Q: What does hybrid DFT (HSE06) give for a (110)-oriented Ru1 V5 W4 surface (P4/mmm) (slab thickness = 8.6 Å)?
A: The work function Φ is 4.9 eV.

Q: What does DFT (PBEsol) give for the (11-20) surface of AgMnSe2 (P-3m1) (5.6 Å film)?
A: The density of states within about 0.2 eV of the Fermi energy is 0.477 states/eV per atom, the degree of spin polarisation around EF is 85.35 % and the maximum local spin moment is 3.829 Bohr magnetons.

Task: estimate the DFT (r2SCAN) result for Ca-site Sc (18-fold site) in Au9 Ca3 Sn2 (C2/m) (1 out of 6).
Answer: lattice parameter a 13.44 Å, unit cell dimension b 11.53 Å, c lattice constant 3.997 Å, average distance from the impurity site to the 18 nearest atoms 3.487 Å and ΔV/V (per-atom volumes) -3.153 %

Q: What does rev-vdW-DF2 give for Pt8 Sr3 Zn1 (Cm)?
A: The density of states within about 0.4 eV of the Fermi energy is 0.487 states/eV per atom.

Q: What does PET-OMat-S (machine-learned potential) give for MoRuNi (P21/m)?
A: The bulk modulus B is 249 GPa.

Q: What does r2SCAN+SOC give for a (0001)-oriented Al3 Co1 surface (P6_3/mmc) (slab thickness = 3.7 Å)?
A: The magnetization M is 0.2 μB/atom.

Q: What does PET-MAD-S 1.6 (machine-learned potential) give for the (100) surface of RhGa3 (P42/mnm) (16.2 Å film)?
A: The surface formation energy is 1.4 J/m2.

Task: estimate the DFT-LDA result for Co-site Cu in Co1 Ge1 Li2 S4 (Pc) (1 out of 4).
Answer: calculated E_gap (HOMO-LUMO) 0.000 eV

Task: estimate the HISS result for the (100) surface of RbCuF3 (I4/mcm) (8.8 Å film).
Answer: density of states within about 0.2 eV of the Fermi energy 0.169 states/eV per atom

Q: What does mBEEF give for La2 O9 Si1 Ti2 (C2/m) (remark: doubtful: it includes the strain energy of another functional's geometry)?
A: The formation energy from the elements is -3.6 eV atom⁻¹.

Task: estimate the r2SCAN+rVV10 result for Cr3 In1 Te8 V1 (R3m).
Answer: density of states within about 0.4 eV of the Fermi energy 0.314 states/eV per atom, degree of spin polarisation around EF 74.52 % and maximum local spin moment 3.255 Bohr magnetons

Task: estimate the DFT (r2SCAN) result for a neutral Nb vacancy (13-fold site) in Nb6FeSn2 (P31m) (27-atom cell).
Answer: average nearest-neighbor outward relaxation at the defect site -0.049 Å and maximum host-atom displacement 0.173 Å

Task: estimate the optPBE-vdW result for Ni substituting for Ru (site 3 of 3) in Ru6RhAl7 (P4/mmm) (8.33% Ni).
Answer: density of states within about 0.4 eV of the Fermi energy 0.636 states/eV per atom

Task: estimate the r2SCAN+SOC result for Nb-site W in Mo1 Nb1 Ru6 (P4/mmm) (1 out of 4) (remark: doubtful: it includes the strain energy of another functional's geometry).
Answer: energy of substitution 0.6 eV

Task: estimate the PET-OMat-S (machine-learned potential) result for Nb4 S2 Se2 Ta1 (C2/m).
Answer: bulk modulus B 124 GPa

Q: What does HISS+SOC give for Nb3 Ni5 Sb5 (C2) (remark: doubtful)?
A: The conduction-band effective mass is 0.79 m_e.

Task: estimate the hybrid DFT (HSE06) result for Al8 Co4 Sc1 (Immm).
Answer: density of states within about 0.4 eV of the Fermi energy 0.381 states/eV per atom

Task: estimate the DFT (PBEsol) result for a neutral Ge vacancy (next to 3 Co, 2 Ge and 6 Pd) in PdCoGe (P-62m) (27-atom cell) (remark: not the ground state).
Answer: density of states within about 0.4 eV of the Fermi energy 1.211 states/eV per atom, degree of spin polarisation around EF -55.79 % and maximum local spin moment 1.347 Bohr magnetons

Task: estimate the WC result for Sn substituting for Fe in FeAl6 (Cmcm) (1 in 4) (remark: doubtful: it includes the strain energy of another functional's geometry).
Answer: energy of substitution 3.8 eV

Task: estimate the SOGGA11 result for a neutral vacant Ga site (site 3 of 6) in As4 Ga6 In1 P3 (R3m) (42-atom cell, chemical potentials of the pure elements) (remark: doubtful: it includes the strain energy of another functional's geometry).
Answer: formation energy E_f 3.3 eV

Q: What does hybrid DFT (HSE06) give for Co3 Ni2 Pd1 (P3m1) (remark: doubtful: the cells may be in different spin or electronic states, so their differences needn't come from the stated change)?
A: The density of states within about 0.2 eV of the Fermi energy is 0.492 states/eV per atom and the degree of spin polarisation around EF is -55.02 %.

Task: estimate the optB88-vdW result for Pt-site Pd in Ca1 La1 Pt4 (F-43m) (1 out of 16).
Answer: density of states within about 0.4 eV of the Fermi energy 0.589 states/eV per atom

Task: estimate the DFT (PBEsol) result for a neutral Sn-on-Se antisite (8-fold site) in a sheet of W2SnS4Se2 (27-atom cell).
Answer: distance between the outermost atomic planes 4.045 Å, average nearest-neighbor outward relaxation at the defect site -0.056 Å and maximum host-atom displacement 0.616 Å

Q: What does DD-RSH-CAM give for a neutral vacant Cd site (site 1 of 6) in Cd3 S4 Zn1 (P3m1) (calculated in a cell of 48 atoms)?
A: The calculated widest band gap in the vicinity of the Fermi level is 1.831 eV and the calculated E_gap (HOMO-LUMO) is 0.000 eV.